The reaction O-H* + SiMe3(NMe2) → O-SiMe2(NMe2)* + CH4 (first ligand exchange) on a-SiO2 with 4.1 OH/nm² (surface supercell of 1.45 nm²) was studied in r2SCAN+rVV10 (remark: one patch of a glass that a learned potential made), where its H-C distance at the transition state (a bond that the reaction forms) equals 1.13 Å, its Si-O distance at the transition state (a bond that the reaction forms) equals 2.76 Å, its O-H distance at the transition state (a bond that the reaction breaks) equals 1.90 Å, its Si-C distance at the transition state (a bond that the reaction breaks) equals 2.48 Å and its lower bound on the transition state's imaginary frequency equals 55 cm-1.